Calculated properties

Q: What does rigid-ion Morse (force field) give for tetragonal Mg4 O7 Zn3 in I4/mmm?
A: The lowest optical-branch frequency at the BZ center (negative for an imaginary mode) is 98.39 cm^-1.

Q: What does DFT-r2SCAN give for cubic Au1 P1 Sr2 in Fm-3m?
A: The theoretical density is 6.318 g/cm3, the avg. NN distance r_NN is 3.253 angstrom, the unit-cell edge length a is 7.512 angstrom and the mean distance d_avg of the 8 nearest atoms from the P site is 3.253 angstrom.

Q: What does AM05 give for orthorhombic Nb1 Si2 Ti3 in Cmmm?
A: The DOS near E_F (about ±0.2 eV) is 0.798 states/eV per atom.

Q: What does HSE06+BSE give for GaInAl2O6 in P-3m1 (on the lattice of ScInAl2O6)?
A: The refractive index at λ = 589 nm from the Bethe–Salpeter equation is 1.988.

Q: What does DFT-PBEsol give for tetragonal Al1 As2 Ga2 P1 in I-4m2 (under uniaxial strain of +3% in the [100] direction, other dimensions fixed)?
A: The E(ε) − E(0) is 8.342 meV per atom and the longitudinal stress in uniaxial tension (+) or compression (−) is 3.965 GPa.

Q: What does PET-OMat-S (machine-learned potential) give for Ca2Ga2Al2Se3S5 in P1?
A: The cell volume per atom is 24.6 Å^3/atom.

Task: estimate the HSE06+D3(BJ) result for monoclinic Br5 I3 V4 in Cm (remark: not the ground state).
Answer: net magnetization 1.00 μ_B/atom

Task: estimate the MACE-MPA-0 (machine-learned potential) result for rhombohedral Cd5 S4 Te1 in R3m.
Answer: lowest optical-branch frequency at the BZ center (negative for an imaginary mode) 23.80 cm^-1

Task: estimate the SCAN result for Ti4CuGaC2 in P-6m2.
Answer: DOS near E_F (about ±0.2 eV) 0.661 states/eV per atom

Task: estimate the DFT-r2SCAN result for rhombohedral Ga1 In2 N5 Sc2 in R-3m.
Answer: static relative permittivity 41.9

Task: estimate the DFT-PBEsol result for orthorhombic Al5 As2 P1 Sb2 in Imm2.
Answer: polycrystalline longitudinal sound velocity 5.487 km/s, v_t (polycrystal) 3.075 km/s and elastic-constant Debye temperature T_D 350.1 K

Task: estimate the MACE-MPA-0 (machine-learned potential) result for orthorhombic C1 Ge3 Si6 Sn2 in Fmm2.
Answer: cell volume per atom 21.9 Å^3/atom

Q: What does MACE-MPA-0 (machine-learned potential) give for orthorhombic C1 N2 Nb3 Ti1 in Immm?
A: The shear modulus (VRH average) is 122.0 GPa, the E_Hill is 319.0 GPa, the Poisson's ratio ν_H in the Hill approximation is 0.307, the polycrystalline longitudinal sound velocity is 7.745 km/s, the v_t (polycrystal) is 4.083 km/s and the elastic-constant Debye temperature T_D is 595.6 K.

Task: estimate the DFT-PBEsol result for Y3LiAl3Ge2 in P-62m.
Answer: cell volume per atom 19.5 Å^3/atom

Q: What does DFT-PBEsol give for CdPb3S3Se in Pmmm (remark: without LO-TO splitting)?
A: The highest phonon wavenumber at q = 0 (without LO–TO splitting) is 204 cm^-1.

Q: What does r2SCAN+D3(BJ) give for monoclinic Ga1 In3 S2 Te2 in Cm?
A: The cell volume per atom is 30.6 Å^3/atom.